r2SCAN predicts that La3YO6 (No. 148) (absolute temperature 600 K) has a κ_lat of 3.7 W m-1 K-1, a κ_lat without phonon-isotope scattering of 3.7 W m-1 K-1, a κL at 100 nm grain size of 2.6 W m-1 K-1, a phonon thermal diffusivity Dph of 1.6 mm²/s, an isochoric volumetric heat capacity of 2.27 MJ/(m³ K) and a heat-capacity-weighted anharmonic linewidth-to-frequency ratio in percent of 5.0.